Simulation summary

harmonic transition-state theory on optB88-vdW//rev-vdW-DF2 gives Ru(C2H5)Cl(CO)3* + H* -> RuCl(CO)3* + C2H6* on Ru (0001) (remark: the same calculation in rev-vdW-DF2 missed its lab check on barriers; a ligand is bound by another atom than usual) a log10 of the forward reaction rate per site in s⁻¹ at unit coverages and 200 °C of 0.7, a log10 of the forward reaction rate per site in s⁻¹ at unit coverages and 300 °C of 2.9 and a log10 of the forward reaction rate per site in s⁻¹ at unit coverages and 400 °C of 4.4.
harmonic transition-state theory on optB88-vdW//rev-vdW-DF2 predicts that the reaction Rh(EtCp)(chd)* + O* → Rh(EtCp)* + cyclo[CH(O)CH2CH2CHCHCH]* on Rh(111) (chd: 1,3-cyclohexadiene) (remark: the same calculation in rev-vdW-DF2 missed its lab check on barriers; the path may rise further; only an estimate, as no saddle converged) has a log10 of the forward reaction rate per site in s⁻¹ at unit coverages and 200 °C of 5.2, a log10 of the forward reaction rate per site in s⁻¹ at unit coverages and 300 °C of 6.5, a log10 of the forward reaction rate per site in s⁻¹ at unit coverages and 400 °C of 7.4 and a log10 of the reverse reaction rate per site in s⁻¹ at unit coverages and 300 °C of -7.1.
harmonic transition-state theory on optB88-vdW//rev-vdW-DF2 predicts that the reaction SiF3CH3* → CH3* + SiF3* on Mo(110) (remark: the same calculation in rev-vdW-DF2 missed its lab check on barriers; the saddle is mainly another motion than the bond's breaking) has a log₁₀ of the forward rate constant kf (s⁻¹) at 200 °C of 5.7, a log₁₀ of the forward rate constant kf (s⁻¹) at 300 °C of 6.6, a log₁₀ of the forward rate constant kf (s⁻¹) at 400 °C of 7.2, a log10 of the reverse reaction rate per site in s⁻¹ at unit coverages and 300 °C of -0.7 and a reactive sticking coefficient at 300 °C (log10) of -5.5.
harmonic transition-state theory on RPBE//rev-vdW-DF2 gives Ir(CH2CCH2)(ads) → Ir(ads) + CH2CCH2(ads) on Ir(111) a log₁₀ of the forward rate constant kf (s⁻¹) at 200 °C of 5.4, a log₁₀ of the forward rate constant kf (s⁻¹) at 300 °C of 6.7, a log₁₀ of the forward rate constant kf (s⁻¹) at 400 °C of 7.6 and a log10 of the reverse reaction rate per site in s⁻¹ at unit coverages and 300 °C of 9.1.